## Y-substituted β-Ga2O3 (C2/m, Y on Ga sites, Y/(Y+Ga) = 4.17 at.%, 1.6×10²¹ cm⁻³), r2SCAN cell dimensions of the dopant-free crystal, periodic neutral dopants on 6-coordinate sites with O ligands, local point group m, spin-orbit effects excluded
DFT (r2SCAN) results
remark: not checked against measurements
free carriers per dopant in the host bands: 0.00

## 3C-SiC (F-43m) with Ge on 3.7% of the C sites (1.8×10²¹ cm⁻³), periodic array of neutral dopants, at the undoped r2SCAN lattice, no spin-orbit coupling
DFT (r2SCAN) results
remark: not checked against measurements
free carriers per dopant in the host bands: 0.00

## 0.781 at.% Si-substituted Ge (Fd-3m, impurity density 3.4×10²⁰ cm⁻³), periodically repeated neutral dopants, lattice constants fixed at the undoped r2SCAN values, no SOC, L-point conduction band edge
DFT (r2SCAN) results
remark: not checked against measurements
free carriers per dopant in the host bands: 0.00

## 3C-SiC (F-43m) with Sn on 0.926% of the Si sites (4.5×10²⁰ cm⁻³), periodic array of neutral dopants, at the undoped r2SCAN lattice, no spin-orbit coupling
DFT (r2SCAN) results
remark: not checked against measurements
free carriers per dopant in the host bands: 0.00

## N-substituted 3C-SiC (F-43m) at a doping level of 1.5×10²¹ atoms/cm³ (3.12% of Si lattice positions), neutral dopants in a periodic supercell, lattice constants fixed at the undoped r2SCAN values, 3m site symmetry, without SOC
DFT (r2SCAN) results
remark: not checked against measurements; one dopant per cell can't show mixed charge states
free carriers per dopant in the host bands: 0.00

## Ge (Fd-3m) with Pb on 3.12% of the Ge sites (1.4×10²¹ cm⁻³), periodic array of neutral dopants, at the undoped r2SCAN lattice, no spin-orbit coupling, conduction band edge taken at L
LAK on r2SCAN geometries results
remark: not checked against measurements
free carriers per dopant in the host bands: 0.00

## Mo-substituted β-Ga2O3 (C2/m, Mo on Ga sites, Mo/(Mo+Ga) = 8.33 at.%, 3.2×10²¹ cm⁻³), periodic supercell, dopant charge state q = 0, site next to 6 O, undoped r2SCAN cell parameters, SOC not included
LAK on r2SCAN geometries results
remark: not checked against measurements; one dopant per cell can't show mixed charge states
free carriers per dopant in the host bands: 0.00

## rhombohedral InGaZnO4 (R3m) with Al substituting for 25% of the Ga (3.1×10²¹ dopants per cm³), Ga/Zn layer-ordered crystal, periodic neutral dopants, pristine r2SCAN cell, no SOC
TASK on r2SCAN geometries results
remark: not checked against measurements
free carriers per dopant in the host bands: 0.00

## Se-substituted β-Ga2O3 (C2/m, Se on O sites, Se/(Se+O) = 2.78 at.%, 1.6×10²¹ cm⁻³), periodic array of neutral dopants, site beside 3 Ga (1 of them tetrahedral), at the undoped r2SCAN lattice, no spin-orbit coupling
TASK on r2SCAN geometries results
remark: not checked against measurements
free carriers per dopant in the host bands: 0.00

## SiGe (F-43m) at a substitutional C doping level of 3.7×10²⁰ cm⁻³ (Ge-site dopant fraction x = 1.56%), ordered alloy phase, periodic dopants in the neutral charge state, undoped r2SCAN lattice vectors, spin-orbit effects omitted
TASK on r2SCAN geometries results
remark: not checked against measurements
free carriers per dopant in the host bands: 0.00

## 0.463 at.% N-substituted Ge (Fd-3m, impurity density 2.0×10²⁰ cm⁻³), periodically repeated neutral dopants, lattice constants fixed at the undoped r2SCAN values, no SOC, L-point conduction band edge
TASK on r2SCAN geometries results
remark: not checked against measurements; one dopant per cell can't show mixed charge states
free carriers per dopant in the host bands: 0.00

## Mg-doped InGaZnO4 (R3m, 6.25% of Zn sites, 7.7×10²⁰ cm⁻³), Ga/Zn layer-ordered crystal, periodic neutral dopants, pristine r2SCAN cell, no SOC
DFT (r2SCAN) results
remark: not checked against measurements
free carriers per dopant in the host bands: 0.00

## 0.781 at.% Sn-substituted Si (Fd-3m, impurity density 3.9×10²⁰ cm⁻³), neutral dopants on a regular lattice, r2SCAN cell of the dopant-free crystal, SOC off
HSE06 on r2SCAN geometries results
remark: not checked against measurements
free carriers per dopant in the host bands: 0.00
calculated host bandgap before doping: 1.143 eV
calculated occupied–unoccupied gap of the doped cell on the sampled k-grid: 1.120 eV

## SiGe (F-43m) at a substitutional Pb doping level of 7.3×10²⁰ cm⁻³ (Ge-site dopant fraction x = 3.12%), ordered alloy phase, periodic dopants in the neutral charge state, undoped r2SCAN lattice vectors, spin-orbit effects omitted
LAK on r2SCAN geometries results
remark: not checked against measurements
free carriers per dopant in the host bands: 0.00

## substitutional Ge_(1−x)C_x (Fd-3m, x = 3.12%, [C] = 1.4×10²¹ cm⁻³), periodically repeated neutral dopants, lattice constants fixed at the undoped r2SCAN values, no SOC, L-point conduction band edge
LAK on r2SCAN geometries results
remark: not checked against measurements
free carriers per dopant in the host bands: 0.00

## In2O3 (Ia-3) with Y on 6.25% of the In sites (1.9×10²¹ cm⁻³), periodic array of neutral dopants, site beside 6 O, at the undoped r2SCAN lattice, site symmetry 2, no spin-orbit coupling
HSE06 on r2SCAN geometries results
remark: not checked against measurements; another form is close in energy, and other methods may prefer it
free carriers per dopant in the host bands: 0.00
calculated occupied–unoccupied gap of the doped cell on the sampled k-grid: 2.793 eV

## Cd-doped ZnO (P63mc, 2.78% of Zn sites substituted, 1.2×10²¹ cm⁻³), neutral dopants on a regular lattice, r2SCAN cell of the dopant-free crystal, SOC off
DFT (r2SCAN) results
remark: not checked against measurements
free carriers per dopant in the host bands: 0.00

## SiC (polytype 4H, P63mc) with 3.8×10²⁰ cm⁻³ of Ge impurities at 0.781% occupancy of the C sublattice, neutral dopant in a periodic supercell, quasi-cubic site with 4 Si neighbors, undoped r2SCAN lattice parameters, 3m site symmetry, without SOC
TASK on r2SCAN geometries results
remark: not checked against measurements; another form is close in energy, and other methods may prefer it
free carriers per dopant in the host bands: 0.00

## 0.781 at.% Sn-substituted Ge (Fd-3m, impurity density 3.4×10²⁰ cm⁻³), periodically repeated neutral dopants, lattice constants fixed at the undoped r2SCAN values, no SOC, L-point conduction band edge
DFT (r2SCAN) results
remark: not checked against measurements
free carriers per dopant in the host bands: 0.00

## 3C-SiC (F-43m) with N on 6.25% of the Si sites (3.0×10²¹ cm⁻³), periodic array of neutral dopants, at the undoped r2SCAN lattice, site symmetry 3m, no spin-orbit coupling
DFT (r2SCAN) results
remark: not checked against measurements; one dopant per cell can't show mixed charge states
free carriers per dopant in the host bands: 0.00

## SiGe (F-43m) at a substitutional N doping level of 3.7×10²⁰ cm⁻³ (Si-site dopant fraction x = 1.56%), ordered alloy phase, periodic dopants in the neutral charge state, undoped r2SCAN lattice vectors, spin-orbit effects omitted
TASK on r2SCAN geometries results
remark: not checked against measurements; one dopant per cell can't show mixed charge states
free carriers per dopant in the host bands: 0.00

## hafnium-doped SnO2 (P42/mnm) with [Hf_Sn] = 8.6×10²⁰ cm⁻³ (3.12% of that sublattice), neutral dopants on a regular lattice, r2SCAN cell of the dopant-free crystal, SOC off
TASK on r2SCAN geometries results
remark: not checked against measurements
free carriers per dopant in the host bands: 0.00

## β-phase Ga2O3 (C2/m) doped on Ga sites to Ti/(Ti + Ga) = 2.5 at.% (9.5×10²⁰ Ti atoms/cm³), periodic supercell, dopant charge state q = 0, site next to 6 O, undoped r2SCAN cell parameters, SOC not included
TASK on r2SCAN geometries results
remark: not checked against measurements; one dopant per cell can't show mixed charge states
free carriers per dopant in the host bands: 0.00

## In2O3 (cubic, Ia-3) with a substitutional Ga content of 9.5×10²⁰/cm³ (3.12% of In lattice sites), ordered neutral dopants, site CN = 6 (O neighbors), undoped-host lattice (r2SCAN), site sym. -3, w/o SOC
HSE06 on r2SCAN geometries results
remark: not checked against measurements; another form is close in energy, and other methods may prefer it
free carriers per dopant in the host bands: 0.00
calculated occupied–unoccupied gap of the doped cell on the sampled k-grid: 2.555 eV